formula, system, method, remark, "effective coordination number in cation layer 1, counted from the positively polarized surface", "effective coordination number in cation layer 2, counted from the positively polarized surface"
a free-standing (001) film of 2 cation layers cut from polar orthorhombic (Pca21) ZrO2, "polar axis c, with 2 × (O replaced by 2 F) on each face per 27 Å² cell, faces named by its polarization as cut", r²SCAN+rVV10, "not checked against measurements; the film left that phase as it relaxed, and what it became depends on the search", 6.9, 6.9